Calculated properties

| compound | symmetry | theory | remark | result |
|---|---|---|---|---|
| Zn3Ga | Pm-3m, No. 221 | r²SCAN | - | density of states at the Fermi level 0.28 per eV per atom |
| Li2AlCrO4 | P2/m | r2SCAN+U | - | electron density-of-states effective mass 6.9 m₀; effective density of states at the conduction band edge at 300 K 4.6e+20 cm⁻³; spacing of the two lowest conduction bands in the spin channel of the CBM 0.20 eV; hole effective mass 4.0 m₀; hole DOS mass m_dh 6.0 m₀; effective density of states for holes at T = 300 K 3.6e+20 cm⁻³ |
| Bi2NpMoO8 | C2/m, No. 12 | r2SCAN+U | - | mean Bader basin volume V_Bader of Bi 17.5 Å3; mean Bader basin volume V_Bader of Np 14.9 Å3; mean Bader basin volume V_Bader of Mo 11.4 Å3; mean Bader basin volume V_Bader of O 14.7 Å3 |
| AcAlH6 | R-3m | r²SCAN | - | H 1s PDOS per atom integrated over occupied states 1.1; hydrogen 1s band centre (filled states only, valence band top at zero) -2.33 eV |
| SrLaAgTe3 | Pnma, No. 62 | r2SCAN+rVV10 | - | energy separation ΔE to the next valence band 0.00 eV |
| ScCu9Sn2 | R-3m, No. 166 | r²SCAN | - | interband imaginary permittivity ε″ at 0.5 eV 118; interband imaginary permittivity ε″ at 0.75 eV 77; interband imaginary permittivity ε″ at 1 eV 79; interband imaginary permittivity ε″ at 1.25 eV 43; interband imaginary permittivity ε″ at 1.5 eV 27; interband imaginary permittivity ε″ at 2 eV 19 |
| Ba2PI | R-3m, No. 166 | r2SCAN+rVV10 | - | band gap pressure coefficient -86.5 meV/GPa; theoretical volumetric deformation potential of the energy gap 2.55 eV; theoretical direct band gap deformation potential ∂E_g,dir/∂ln V 2.55 eV; hydrostatic bulk modulus 29.5 GPa |
| Ag6Al | C2/m, No. 12 | r²SCAN | - | average volume per atom 16.9 Å^3/atom |
| Rb2Mn2USe6 | C2/m | r2SCAN+rVV10 | - | shortest Mn–Se distance 2.62 Å; shortest U–Se distance 2.74 Å; shortest Rb–Se distance 3.36 Å |
| YTe2Se | Cmcm, No. 63 | r2SCAN+rVV10 | - | ΔH_f -1.25 eV atom⁻¹ |
| Cr3MnRh12 | P4/mmm | r²SCAN | metallic, and in good metals electrons carry most of the heat | bulk modulus divided by modulus of rigidity 1.71; longitudinal speed of sound 6.12 km/s; transverse wave speed c_T 3.51 km/s; mean sound speed 3.90 km/s; Debye temperature (Θ_D) 486 K; minimum lattice thermal conductivity κ_min 1.3 W/(m K) |
| ordered CaIn0.5Al0.5 | Amm2, No. 38 | r²SCAN | - | rigidity modulus 25.1 GPa; tensile modulus 61.0 GPa; lateral contraction ratio ν 0.22; density 3.21 g/cm3; hydrostatic bulk modulus 32.8 GPa; universal anisotropy index A^U 1.7 |
| Tl2Ac2US6 | C2/m | r2SCAN+rVV10 | - | m_e* 14.00 m₀ |
| Rh2InGa2 | P4/mbm, No. 127 | r²SCAN | - | CIELAB lightness L* 76; colour parameter a* 1; CIELAB yellow-blue coordinate b* 1; CIELAB chroma 1 |
| Ba3Pt2O7 | Cc, No. 9 | HSE | - | theoretical minimum vertical gap between the valence and conduction bands 0.67 eV |
| Ti2AgC | P6_3/mmc, No. 194 | r²SCAN | - | Bader partial charge averaged over Ti sites 1.47 e; Bader partial charge averaged over Ag sites -0.86 e; Bader partial charge averaged over C sites -2.09 e |
| Rb2Ag(CO3)2 | C2/m, No. 12 | r²SCAN | - | principal component of the electric field gradient at the carbon site 2.86 ×10²¹ V/m²; quadrupole asymmetry parameter for carbon 0.42 |
| LaAu3Al2 | Cmcm | r²SCAN | - | magnitude of C_Q(Al) 5.49 MHz; Al NQR frequency ν_NQR (highest line) 1.55 MHz |
| PdAgSb4 | P2_1/c, No. 14 | r²SCAN | - | reflectivity at 450 nm 66 %; reflectivity at 550 nm 63 %; reflectivity at 633 nm 63 %; reflectivity at 650 nm 63 % |
| Zn2Ga3 | C2/m, No. 12 | r²SCAN | elastically unstable | 44 component of the elastic stiffness tensor in Voigt notation -8.0 GPa; 55 component of the elastic stiffness tensor in Voigt notation 13.3 GPa; 66 component of the elastic stiffness tensor in Voigt notation -0.3 GPa; 15 component of the elastic stiffness tensor in Voigt notation 8.0 GPa; 25 component of the elastic stiffness tensor in Voigt notation -6.9 GPa; 35 component of the elastic stiffness tensor in Voigt notation 8.0 GPa |
| Sc2TiVO6 | R3, No. 146 | r2SCAN+U | - | m_e* 18.00 m₀ |
| K2SrNp2O7 | I4/mmm, No. 139 | r²SCAN | - | average volume per atom 16.9 Å^3/atom |
| Cs2BH4 | P21/m | r2SCAN+rVV10 | - | B-2p N(E_F) per eV per B atom 0.011; H-1s N(E_F) per eV per H atom 0.005 |
| Hf3Cu6Ga5 | Immm, No. 71 | r²SCAN | - | Hf 5d PDOS per atom integrated over occupied states 3.1; centroid of the occupied Hf 5d PDOS (E_F = 0) -2.46 eV; Cu 3d PDOS per atom integrated over occupied states 9.7; centroid of the occupied Cu 3d PDOS (E_F = 0) -3.57 eV; Ga 4s PDOS per atom integrated over occupied states 1.1; centroid of the occupied Ga 4s PDOS (E_F = 0) -7.30 eV |